First-principles data

When Cu4Zn2Sn2SeS3Te4 in Cm is calculated with PET-MAD-S 1.6 (machine-learned potential), the volume per atom is 24.5 A^3/atom.
We ran PBEsol on Ir3Ni in Pmmm and found that its volume per atom is 13.2 A^3/atom.